gaseous ZrCl2(OEt)⁻, singlet, anion of: dichloro(ethoxo)zirconium / ωB97X-D3(BJ) / charge on the Zr atom from Hirshfeld population analysis (HPA) 0.03 e / Hirshfeld net atomic charge on each chlorine -0.35 e / partial charge of the coordinated ethoxy group in the Hirshfeld scheme -0.31 e
gaseous Zr(OMe)3⁻, singlet, anion of: trimethoxozirconium / ωB97X-D3(BJ) / charge on the Zr atom from Hirshfeld population analysis (HPA) 0.09 e / stockholder (Hirshfeld) charge per MeO ligand -0.36 e